Calculations on orthorhombic TaS2 (tantalum sulfide) (space group #42) (orthorhombic Fmm2 starting geometry) with LDA yield a near-Fermi-level density of states (DOS, window half-width ≈ 0.4 eV) of 0.644 states/eV per atom.

With r2SCAN+rVV10, we obtain for orthorhombic TiCo6Al5 intermetallic (space group #65) a near-Fermi-level density of states (DOS, window half-width ≈ 0.4 eV) of 0.585 states/eV per atom.

Calculations on orthorhombic ScAgZn6 intermetallic (space group #65) (P4/mmm-type ordering) with SG4 yield a near-Fermi-level density of states (DOS, window half-width ≈ 0.4 eV) of 0.312 states/eV per atom.

With HSE06, we obtain for monoclinic BiInSb2Te6 (space group #5) (Imm2 site ordering, fraction of unlike pairs = 67%) a near-Fermi-level density of states (DOS, window half-width ≈ 0.4 eV) of 0.349 states/eV per atom.

With r2SCAN+rVV10, we obtain for tetragonal LaFe4Al8 intermetallic (space group #139) (P = 5 GPa) a near-Fermi-level density of states (DOS, window half-width ≈ 0.4 eV) of 0.491 states/eV per atom, a spin polarisation in the vicinity of the Fermi level of -41.21 % and a highest spin moment of any atom of 1.986 Bohr magnetons.

Calculations on rhombohedral Ge5Si8C (space group #160) with r²SCAN yield a near-Fermi-level density of states (DOS, window half-width ≈ 0.4 eV) of 0.049 states/eV per atom.

With N12, we obtain for orthorhombic GeSb (space group #53) (at the lattice parameters of SnSb) (remark: doubtful) a near-Fermi-level density of states (DOS, window half-width ≈ 0.4 eV) of 0.537 states/eV per atom.

Calculations on orthorhombic La2PdGa3 intermetallic (space group #69) with vdW-DF-C09 yield a near-Fermi-level density of states (DOS, window half-width ≈ 0.4 eV) of 0.795 states/eV per atom.

Calculations on trigonal Fe2Ni3Ge (iron nickel germanide) (space group #164) (P = 4.5 GPa) with r²SCAN yield a near-Fermi-level density of states (DOS, window half-width ≈ 0.4 eV) of 0.672 states/eV per atom, a spin polarisation in the vicinity of the Fermi level of -48.21 % and a highest spin moment of any atom of 2.922 Bohr magnetons.

Calculations on cubic BaRhSi (barium rhodium silicide) (space group #198) (biaxial ε∥ = -2%, (110) plane) with r²SCAN yield a near-Fermi-level density of states (DOS, window half-width ≈ 0.4 eV) of 0.645 states/eV per atom, a strain-induced change in total energy of 5.103 meV/atom and a mean in-plane stress σ∥ (positive = tensile) of -1.599 GPa.

Calculations on orthorhombic Pt2Al intermetallic (space group #62) (biaxial ε∥ = -1.2%, (010) plane) with PBEsol yield a near-Fermi-level density of states (DOS, window half-width ≈ 0.4 eV) of 0.371 states/eV per atom, a strain-induced change in total energy of 3.902 meV/atom and a mean in-plane stress σ∥ (positive = tensile) of -3.719 GPa.

With r²SCAN, we obtain for In6AlSb6As (space group R3m) (at 2 GPa) a near-Fermi-level density of states (DOS, window half-width ≈ 0.4 eV) of 0.049 states/eV per atom.

Calculations on La2CoSn (space group Pnma) with AM05 yield a near-Fermi-level density of states (DOS, window half-width ≈ 0.4 eV) of 1.049 states/eV per atom, a spin polarisation in the vicinity of the Fermi level of -10.18 % and a highest spin moment of any atom of 0.526 Bohr magnetons.

Calculations on orthorhombic Ta2CoIrGe2 (tantalum cobalt iridium germanide) (space group #26) (biaxial ε∥ = +2.4%, (100) plane) with rSCAN (remark: doubtful: the average over energy may be far from the value at the Fermi level itself, and can even change the other way) yield a near-Fermi-level density of states (DOS, window half-width ≈ 0.4 eV) of 0.388 states/eV per atom.

Calculations on rhombohedral Mo6Al7 intermetallic (space group #166) (+2% axial strain in the [0001] direction) with LDA yield a near-Fermi-level density of states (DOS, window half-width ≈ 0.4 eV) of 0.593 states/eV per atom.

With HSE06, we obtain for Sm2CrMoO8 (space group I-4m2) (remark: doubtful: the run may have ended in a false, metastable or unconverged electronic or spin state) a near-Fermi-level density of states (DOS, window half-width ≈ 0.4 eV) of 0.321 states/eV per atom, a spin polarisation in the vicinity of the Fermi level of 99.69 % and a highest spin moment of any atom of 5.408 Bohr magnetons.

With TASK, we obtain for orthorhombic La4BiAs2Te (space group #65) a near-Fermi-level density of states (DOS, window half-width ≈ 0.4 eV) of 0.283 states/eV per atom.

With LDA, we obtain for BeZrIrAl (space group P42/mmc) a near-Fermi-level density of states (DOS, window half-width ≈ 0.4 eV) of 0.450 states/eV per atom.

With PBEsol, we obtain for orthorhombic TaCo5 intermetallic (space group #65) (spin-paired calculation) a near-Fermi-level density of states (DOS, window half-width ≈ 0.4 eV) of 1.614 states/eV per atom and a ΔE vs. the FM-initialized calculation of 41.10 meV per Co atom.

Calculations on orthorhombic Mo4Co2NiAg intermetallic (space group #25) (at the lattice parameters of Mo4Co2CuNi) with PBEsol yield a near-Fermi-level density of states (DOS, window half-width ≈ 0.4 eV) of 0.813 states/eV per atom.

Calculations on tetragonal Mn2Ni2PdCu intermetallic (space group #107) with r²SCAN yield a near-Fermi-level density of states (DOS, window half-width ≈ 0.4 eV) of 0.393 states/eV per atom, a spin polarisation in the vicinity of the Fermi level of -23.45 %, a highest spin moment of any atom of 3.944 Bohr magnetons and a relative energy vs. the I4/mmm ordering with 67% heteroatomic pairs of 6.557 meV/atom.

Calculations on tetragonal Ba3In2Se6 (barium indium selenide) (space group #139) with vdW-DF-C09 yield a near-Fermi-level density of states (DOS, window half-width ≈ 0.4 eV) of 0.239 states/eV per atom.

Calculations on monoclinic Ga5AlN2As4 (space group #8) (uniaxial strain ∥ [001]: +3%, transverse dimensions constant) with MS-B86bl yield a near-Fermi-level density of states (DOS, window half-width ≈ 0.4 eV) of 0.035 states/eV per atom.

Calculations on hexagonal HfFe6Ge4Si2 (space group #191) with HSE12s (remark: doubtful: this method may have relaxed the cell to another structure than the given one) yield a near-Fermi-level density of states (DOS, window half-width ≈ 0.4 eV) of 0.246 states/eV per atom and a highest spin moment of any atom of 3.239 Bohr magnetons.